Q: What does LC-ωPBE give for a Si dangling bond (backed by two Si and one O) near the interface of HfSiO4 on Si(001) (0.6 Å into the Si from interface 2, the lower (001) face of Si against HfSiO4, total charge 0, reaction: Si• + HF → Si-F + H) (remark: one path at one site in one model; an end point may not be fully relaxed; not checked against measurements)?
A: The reaction energy from isolated reactants to isolated products is -0.19 eV.

Q: What does HISS give for a Si dangling bond (backed by three O) near the interface of SiO2 on Si(001) (model 3) (3.6 Å into the amorphous SiO2 from interface 2, total charge 0, reaction: Si• + HF → Si-F + H) (remark: one path at one site in one model; not checked against measurements)?
A: The reaction energy from isolated reactants to isolated products is -1.14 eV.

Q: What does HSE06 give for a Ge DB backed by three Ge atoms near the Ge(001)/HfO2 interface (0.7 Å into the Ge from interface 2, the lower (001) face of Ge against HfO2, total charge 0, reaction: Ge• + HF → Ge-F + H) (remark: one path at one site in one model; an end point may not be fully relaxed; not checked against measurements)?
A: The reaction energy from isolated reactants to isolated products is 1.11 eV.

Task: estimate the r²SCAN result for interfacial-region C adatom dangling bond, hollow site, 3 × Si back bonds, SiO2 on polar 4H-SiC, model 4 (0.5 Å into the amorphous SiO2 from interface 1, the Si face, (0001), of 4H-SiC against SiO2, total charge 0, reaction: C• + H2 → C-H + H) (remark: one path at one site in one model; the same calculation in HSE06 missed its lab check).
Answer: reaction energy from isolated reactants to isolated products 0.08 eV

Q: What does r²SCAN+rVV10 give for a Si DB backed by three Si atoms near the Si(001)/Al2O3 interface (0.9 Å into the Si from interface 1, the upper (001) face of Si against Al2O3, total charge 0, reaction: Si• + HF → Si-F + H) (remark: one path at one site in one model; not checked against measurements)?
A: The reaction energy from isolated reactants to isolated products is 0.52 eV.